DFT results

When a Ti atom (bonded to 4 N at 1.94 to 2.14 Å and 1 O at 2.23 Å; 2.8 Å from the defect's centre; in the electrode's outer plane) at Al on N's site (2.0 Å into the amorphous SiO2 from the electrode's outer plane) in a stack of amorphous SiO2 between TiN(001) electrodes with 1.7 more O per nm² is calculated with PBEsol ΔSCF on r2SCAN geometries (remark: atoms' shifts narrowly missed their lab check; one small model of the interface; atoms move off their sites), the Ti 2p3/2 CEBE (zero at EF, scale calibrated to one measured line) is 455.47 eV, the EB(Ti 2p) − mean EB(Ti 2p, defect-free electrode interior) is -0.08 eV, the initial-state term of the Ti 2p XPS chemical shift, measured from the mean peak position within the electrode of the model without the defect is -0.08 eV and the Ti 2p final-state shift vs. the mean peak position in the electrode interior in the absence of the defect is 0.00 eV.

When a Ti atom (bonded to 1 O at 1.80 Å and 4 N at 1.98 to 2.28 Å; 2.3 Å from the defect's centre; in the electrode's outer plane) at an N vacancy (in the electrode's outer plane) in a stack of a-Ta2O5 between two TiN(001) contacts (5.2 extra O/nm²) is calculated with LAK ΔSCF on r2SCAN geometries (remark: atoms' shifts narrowly missed their lab check; one small model of the interface), the Ti 2p3/2 CEBE (zero at EF, scale calibrated to one measured line) is 455.76 eV and the EB(Ti 2p) − mean EB(Ti 2p, defect-free electrode interior) is 0.84 eV.

We ran PBEsol ΔSCF on r2SCAN+rVV10 geometries on a surface Ti atom (bonded to 5 N, and to Al of the adsorbate; 0.2 Å below the adsorbate-free surface's top heavy atom) beside the adsorbed product of the step AlMe2(OiPr) → AlMe(OiPr)* + Me* on clean TiN(100) (surface coverage 0.86 nm⁻²) (remark: its lab check passed, but had no case like this; the program warned about the relaxation's electronic state; its calibration, in a metal, may not carry over; the product may have lower forms) and found that its binding energy of the Ti 2p3/2 photoemission line (zero at the Fermi level, calibrated using one measured line) is 454.40 eV.

We ran PBEsol ΔSCF on r2SCAN geometries on a Ti atom (bonded to 5 O at 1.75 to 2.18 Å and 1 N at 2.06 Å; bonded to the added O; 1.9 Å into the amorphous Al2O3 from the electrode's outer plane) at interstitial O (1.7 Å into the amorphous Al2O3 from the electrode's outer plane) in a stack of a-Al2O3 between two TiN(001) contacts (5.2 extra O/nm²) (remark: atoms' shifts narrowly missed their lab check; one small model of the interface; the stack has a lower, rebuilt form; includes a wider rearrangement of the stack; atoms move off their sites; a final state screened by an electron from the metal, up to 1 eV under the poorly screened one) and found that its Ti 2p3/2 CEBE (zero at EF, scale calibrated to one measured line) is 456.63 eV, its EB(Ti 2p) − mean EB(Ti 2p, defect-free electrode interior) is 1.15 eV, its initial-state term of the Ti 2p XPS chemical shift, measured from the mean peak position within the electrode of the model without the defect is 0.54 eV and its Ti 2p final-state shift vs. the mean peak position in the electrode interior in the absence of the defect is 0.61 eV.

When an added Ti atom (bonded to 7 O at 1.92 to 2.32 Å; 3.2 Å into the monoclinic HfO2(010) from the electrode's outer plane) at Ti on Hf's site (3.2 Å into the monoclinic HfO2(010) from the electrode's outer plane) in a stack of monoclinic HfO2(010) film with Mo(110) top and bottom electrodes and 5.6 × 10¹⁴ cm⁻² of extra oxygen is calculated with PBEsol ΔSCF on r2SCAN geometries (remark: atoms' shifts narrowly missed their lab check; one small model of the interface; a final state screened by an electron from the metal, up to 1 eV under the poorly screened one; the oxide's binding energies are probably too high), the Ti 2p3/2 CEBE (zero at EF, scale calibrated to one measured line) is 456.93 eV.

We ran r2SCAN ΔSCF on a Ti atom (bonded to 4 N at 2.04 to 2.14 Å and 1 O at 2.23 Å; 3.3 Å from the defect's centre; in the electrode's outer plane) at Al on N's site (2.4 Å into the monoclinic ZrO2(010) from the electrode's outer plane) in a stack of monoclinic ZrO2(010) between TiN(001) electrodes (remark: atoms' shifts narrowly missed their lab check; one small model of the interface; the stack has a lower, rebuilt form; includes a wider rearrangement of the stack; atoms move off their sites; the stack's own moments are left out) and found that its Ti 2p3/2 CEBE (zero at EF, scale calibrated to one measured line) is 454.84 eV and its EB(Ti 2p) − mean EB(Ti 2p, defect-free electrode interior) is -0.28 eV.

When a surface Ti atom (bonded to 5 O, and to O of the adsorbate; 1.6 Å below the adsorbate-free surface's top heavy atom; Ti-O 1.85 to 2.04 Å, Ti-adsorbate O 2.01 Å) beside the adsorbed product of the step OH* + MeSO3H → O3SMe* + H2O on hydroxylated anatase TiO2(001) at a terminal OH coverage of 4.7 nm⁻² (surface coverage 0.78 nm⁻²) is calculated with r2SCAN ΔSCF on r2SCAN+rVV10 geometries (remark: its lab check passed, but had no case like this; the real surface's full reconstruction is left out; its calibration, in a metal, may not carry over; the product may have lower forms; less sure for a transition metal in a compound), the Ti 2p3/2 binding energy (referenced to the vacuum level of the adsorbate-free surface, calibrated to one measured line) is 463.64 eV.

When a Ti atom (in Cl3Ti; bonded to 3 Cl, and to 3 Pt of the surface) of the adsorbed product of the step TiCl4 → TiCl3* + Cl* on adsorbate-free Pt (111) facet (surface coverage 0.94 nm⁻²) is calculated with RPBE ΔSCF on r2SCAN+rVV10 geometries (remark: its lab check passed, but had no case like this; the program warned about the relaxation's electronic state; its calibration, in a metal, may not carry over; the product may have lower forms; less sure for a transition metal in a compound), the binding energy of the Ti 2p3/2 photoemission line (zero at the Fermi level, calibrated using one measured line) is 455.38 eV.